Computed values

Formula & System & Functional & Remark & Quadrupole coupling C_Q of ¹⁷O [MHz] & Field-gradient asymmetry η \\
\hline
InGaZnO$_{4}$ quenched into the amorphous state at 270 K ps⁻¹ & O atom (bonded to 4 In at 2.18 to 2.27 Å), sample 3, generated by quenching, no defect introduced & r²SCAN & such values missed their lab check; a learned potential made the glass & -3.55 & 0.81 \\